1. cyclo[CCCH2CHCCCHCH]* → CCH2CHCCCHCHC* on Ir(100): rev-vdW-DF2 (remark: this method missed its lab check) reaction barrier measured from the adsorbed reactant 1.25 eV
2. reaction C2H6* → 2 CH3* on Al-terminated D023-ZrAl3(110): r²SCAN+rVV10//rev-vdW-DF2 (remark: the same calculation in rev-vdW-DF2 missed its lab check) reaction barrier measured from the adsorbed reactant 2.70 eV, E_TS − E(gas-phase reactant) 2.50 eV
3. reaction Cu(CH3CH(CH2)CH3)* → Cu* + CH3CH(CH2)CH3* on Al/Cu-terminated θ-CuAl2(101): r²SCAN+rVV10//rev-vdW-DF2 (remark: the same calculation in rev-vdW-DF2 missed its lab check; a bond is so stretched that an adsorbate may be little more than its pieces; the surface itself rearranges; only an estimate, as no saddle converged) reaction barrier measured from the adsorbed reactant 0.17 eV
4. cyclo[C(CH2CH2)CHCHCHCH]* + * → cyclo[C(CHCH2)CHCHCHCH]* + H* on RuAl(110) (Al/Ru-terminated): optB88-vdW//rev-vdW-DF2 (remark: the same calculation in rev-vdW-DF2 missed its lab check) reaction barrier measured from the adsorbed reactant 0.32 eV